Simulation summary

Task: estimate the DFT (LDA) result for SrCa2Te3 [P-3m1] (remark: without LO-TO splitting).
Answer: top zone-centre optical mode 222 1/cm

Q: What does DFT-PBEsol give for Ti4IrAg [P4/mmm] (at 2 GPa)?
A: The DOS within ~0.2 eV of E_F is 0.527 states/eV per atom.

Task: estimate the PET-OMat-S (machine-learned potential) result for V3Pd2 [I4/mmm].
Answer: lowest zone-center optical phonon frequency (negative if imaginary) 92.98 1/cm

Task: estimate the DFT (LDA) result for Ta4SnC2As [P-6m2].
Answer: E_form -0.55 eV atom⁻¹

Task: estimate the DFT-PBEsol result for Zn6Ta3VO16 [Cm].
Answer: incompressibility 115 GPa

Q: What does SevenNet-l3i5 (machine-learned potential) give for BaCo2Si2 [I4/mmm]?
A: The incompressibility is 70 GPa.

Task: estimate the r2SCAN+SOC result for ZnPt2In [Pmm2] (+0.5% biaxial strain in the (010) plane).
Answer: DOS within ~0.2 eV of E_F 0.265 states/eV per atom, mean Fermi speed 10.44 10⁵ m/s, energy difference ΔE with respect to the unstrained lattice 0.605 meV atom⁻¹ and mean in-plane stress σ_∥ (positive = tensile) 1.114 GPa

Task: estimate the DFT-r2SCAN result for Ti2VWN2 [P4mm].
Answer: ρ_calc 8.200 g/cm3, ⟨d_NN⟩ 2.034 Å, unit-cell edge length a 2.962 Å, unit-cell edge length c 8.274 Å and ⟨d_NN⟩ (V site, 5-fold coordination) 2.110 Å

Task: estimate the EV93 result for lanthanum indate [P63/mmc] (pressure: 16 GPa).
Answer: theoretical minimum direct band gap 3.427 eV

Q: What does DFT-r2SCAN give for Sc2SrSnO6 [R3] (fixed Sc2CaSnO6 cell)?
A: The total (electronic + ionic) dielectric constant is 13.8.

Q: What does DFT-PBEsol give for Rb3SeO4H [P-43m]?
A: The theoretical energy band gap is 2.17 eV.

Q: What does DFT-r2SCAN give for TaNb2W3 [Amm2]?
A: The dimensionless electron–phonon coupling λ_el-ph is 0.339 and the electron mean free path at room temperature is 11.38 nm.

Task: estimate the DFT-r2SCAN result for ZrTi5C6 [P-3m1].
Answer: DOS within ~0.4 eV of E_F 0.141 states/eV per atom

Task: estimate the MVS result for Na2LaInTe4 [P2/m].
Answer: hole eff. mass (directional harmonic avg.) 0.478 m_e

Q: What does DFT-PBEsol give for Cd3ZnSeTe3 [R3m] (remark: doubtful)?
A: The c-axis κ_lat at room temperature is 3.127 W/(m K).

Task: estimate the DFT-PBEsol result for LaIrNi [Imma].
Answer: electron-phonon resistivity at 300 K 36.3 μΩ cm